First-principles data

Q: What does r²SCAN+rVV10 with HSE06 band edges give for a bilayer with SnSe2 on top of MoSi2N4 (remark: this method failed a lab check: barrier for holes)?
A: The VBO (MoSi2N4 relative to SnSe2) is 0.506 eV.

Q: What does r²SCAN+rVV10 with HSE06 band edges give for MgAl2Se4 on Bi2Se3 (remark: unreliable, as it has next to no gap; this method failed a lab check: barrier for holes)?
A: The VBO (Bi2Se3 relative to MgAl2Se4) is -0.952 eV.

Task: estimate the r²SCAN+rVV10 with HSE06 band edges result for HfSe2 on HfSSe (remark: this method failed a lab check: barrier for holes).
Answer: VBO (HfSSe relative to HfSe2) -0.326 eV

Task: estimate the r²SCAN+rVV10 with HSE06 band edges result for a bilayer with PdSe2 on top of PtS2 (remark: this method failed a lab check: barrier for holes).
Answer: VBO (PtS2 relative to PdSe2) -0.820 eV

Task: estimate the r²SCAN+rVV10 with HSE06 band edges result for a bilayer with MoSeTe on top of Mo0.5W0.5S2 (remark: this method failed a lab check: barrier for holes).
Answer: VBO (Mo0.5W0.5S2 relative to MoSeTe) -1.014 eV

Task: estimate the r²SCAN+rVV10 with HSE06 band edges result for a bilayer with ZrS2 on top of WSeTe (remark: unreliable, as it has next to no gap; this method failed a lab check: barrier for holes).
Answer: VBO (WSeTe relative to ZrS2) 1.805 eV

Task: estimate the r²SCAN+rVV10 with HSE06 band edges result for a bilayer with GaS on top of SiH (remark: this method failed a lab check: barrier for holes).
Answer: VBO (SiH relative to GaS) 1.262 eV

Task: estimate the r²SCAN+rVV10 with HSE06 band edges result for a bilayer with Mo0.75W0.25S2 on top of WS2 (remark: this method failed a lab check: barrier for holes).
Answer: VBO (WS2 relative to Mo0.75W0.25S2) 0.290 eV

Task: estimate the r²SCAN+rVV10 with HSE06 band edges result for a bilayer with SiH on top of Bi2Se3 (remark: this method failed a lab check: barrier for holes).
Answer: VBO (Bi2Se3 relative to SiH) -0.771 eV

Q: What does r²SCAN+rVV10 with HSE06 band edges give for a bilayer with Mo0.75W0.25Te2 on top of HfS2 (remark: unreliable, as it has next to no gap; this method failed a lab check: barrier for holes)?
A: The VBO (HfS2 relative to Mo0.75W0.25Te2) is -1.764 eV.

Q: What does r²SCAN+rVV10 with HSE06 band edges give for PdS2 on WSSe (remark: this method failed a lab check: barrier for holes)?
A: The VBO (WSSe relative to PdS2) is 0.958 eV.

Task: estimate the r²SCAN+rVV10 with HSE06 band edges result for MoSeS on PtSTe (remark: this method failed a lab check: barrier for holes).
Answer: VBO (PtSTe relative to MoSeS) 1.181 eV

Q: What does r²SCAN+rVV10 with HSE06 band edges give for a bilayer with PtSeTe on top of MoSeTe (remark: this method failed a lab check: barrier for holes)?
A: The VBO (MoSeTe relative to PtSeTe) is -0.252 eV.

Task: estimate the r²SCAN+rVV10 with HSE06 band edges result for a bilayer with SnS2 on top of MoSeS (remark: this method failed a lab check: barrier for holes).
Answer: VBO (MoSeS relative to SnS2) 1.071 eV

Task: estimate the r²SCAN+rVV10 with HSE06 band edges result for a bilayer with SiH on top of PdSe2 (remark: this method failed a lab check: barrier for holes).
Answer: VBO (PdSe2 relative to SiH) -0.408 eV

Q: What does r²SCAN+rVV10 with HSE06 band edges give for a bilayer with Mo0.25W0.75Te2 on top of BiOBr (remark: unreliable, as it has next to no gap; this method failed a lab check: barrier for holes)?
A: The VBO (BiOBr relative to Mo0.25W0.75Te2) is -3.109 eV.

Q: What does r²SCAN+rVV10 with HSE06 band edges give for a bilayer with Mo0.25W0.75Te2 on top of MoTe2 (remark: this method failed a lab check: barrier for holes)?
A: The VBO (MoTe2 relative to Mo0.25W0.75Te2) is -0.270 eV.

Q: What does r²SCAN+rVV10 with HSE06 band edges give for Mo0.25W0.75Te2 on Bi2Se3 (remark: unreliable, as it has next to no gap; this method failed a lab check: barrier for holes)?
A: The VBO (Bi2Se3 relative to Mo0.25W0.75Te2) is -1.397 eV.

Q: What does r²SCAN+rVV10 with HSE06 band edges give for a bilayer with Mo0.5W0.5Te2 on top of WSe2 (remark: this method failed a lab check: barrier for holes)?
A: The VBO (WSe2 relative to Mo0.5W0.5Te2) is -0.284 eV.

Q: What does r²SCAN+rVV10 with HSE06 band edges give for a bilayer with phosphorene on top of HfS3 (remark: this method failed a lab check: barrier for holes)?
A: The VBO (HfS3 relative to phosphorene) is -1.196 eV.

Q: What does r²SCAN+rVV10 with HSE06 band edges give for Sb2Te3 on MoSi2N4 (remark: this method failed a lab check: barrier for holes)?
A: The VBO (MoSi2N4 relative to Sb2Te3) is -0.877 eV.

Q: What does r²SCAN+rVV10 with HSE06 band edges give for PtTeSe on Sb2Te3 (remark: this method failed a lab check: barrier for holes)?
A: The VBO (Sb2Te3 relative to PtTeSe) is 0.319 eV.

Task: estimate the r²SCAN+rVV10 with HSE06 band edges result for MoSSe on PtSeS (remark: this method failed a lab check: barrier for holes).
Answer: VBO (PtSeS relative to MoSSe) -1.035 eV

Q: What does r²SCAN+rVV10 with HSE06 band edges give for a bilayer with HfSe3 on top of HfS3 (remark: this method failed a lab check: barrier for holes)?
A: The VBO (HfS3 relative to HfSe3) is -0.864 eV.